{"compound": "amorphous Hf-Si-Al-O-N (cation ratio Hf:Si:Al = 54:25:21, N/(N+O) = 0.3)", "method": "r2SCAN+rVV10", "remark": "a learned potential made the glass", "ρ [g/cc]": 7.078, "Young's modulus E [GPa]": 156.812, "avg. CN of cations": 5.262, "bond length averaged over all bonds [Å]": 1.995, "energy of formation ΔEf [eV atom⁻¹]": -2.798}
{"compound": "amorphous GeTe (atomic ratio Ge:Te = 25:75)", "method": "r2SCAN+rVV10", "remark": "a learned potential made the glass; this method failed its lab check; its conductivities tend to be low", "κAF at 600 K [W/(m·K)]": 0.128}